{"compound": "Al2GaN3", "space_group": "I-4m2, tetragonal", "system": "(100) slab, 9.4-Å-thick slab", "method": "TM", "ionization energy [eV]": 5.67}
{"compound": "AgLaOSe", "space_group": "P4/nmm, tetragonal", "system": "(101) slab, 11.2-Å-thick slab", "method": "TASK", "electron affinity [eV]": 0.63}
{"compound": "Ni2ZnBa3O6", "space_group": "C2, monoclinic", "method": "r²SCAN", "shear modulus (Hill average) [GPa]": 34.70, "Young's modulus (Hill average) [GPa]": 92.55, "largest spin moment on one atom [μB]": 1.545, "energy of mixing from BaZnO2 and BaNiO2 in the P3121 structure [meV/atom]": 6.597, "Poisson's ratio (Hill average)": 0.333, "longitudinal speed of sound in a polycrystal [km/s]": 4.907}
{"compound": "SnCsSb", "space_group": "P3m1, trigonal", "system": "selenium-for-antimony substitution, 1 in every 9 substituted", "method": "r²SCAN", "lattice constant a [Å]": 4.541, "lattice constant c [Å]": 7.036, "mean distance from the doped site to its 3 nearest neighbours [Å]": 2.895, "change in volume per atom [%]": -0.126}